Simulation summary

transition-state theory on rev-vdW-DF2//r²SCAN+rVV10 gives the reaction SiH3(NiPr2) → SiH2(NiPr2)* + H* (SiH3(NiPr2) = (diisopropylamino)silane) at a full inhibitor layer of butanethiol (bound by BuSH → C4H9S* + ½ H2; 6.1 per nm²) on clean Cu(111) surface (1.48 nm² cell, gas at 10 Pa) (remark: not checked against measurements; a surface atom is drawn up, over an unknown barrier; from a constrained structure, not a true saddle; the final products' energy is unknown; with estimated vibrations) a lg(r_net / s⁻¹) per site, competing pathways excluded, T = 150 °C of -38.0, a lg(r_net / s⁻¹) per site, competing pathways excluded, T = 250 °C of -31.0 and a lg(r_net / s⁻¹) per site, competing pathways excluded, T = 350 °C of -26.2.